We ran r²SCAN on hexagonal Nb$_{4}$GaGeC$_{2}$ [P$\bar{6}$m2] and found that its bare intraband plasma frequency ħω_p is 4.17 eV, its minimum unscreened plasma energy over polarizations is 2.82 eV, its lowest plasmon energy is 21.14 eV, its α$_{s}$ (opaque sample) is 44 %, its visible light transmission (VLT) through a 10 nm film is 25 % and its energy width ΔE of the hyperbolic window is 0.00 eV.
We ran r2SCAN+rVV10 on C7H9CuMo3N5O10 [P21/m] and found that its effective hole mass parallel to b is 2.0 m0 and its a-axis hole mass m$_{h}$,a is 21 m0.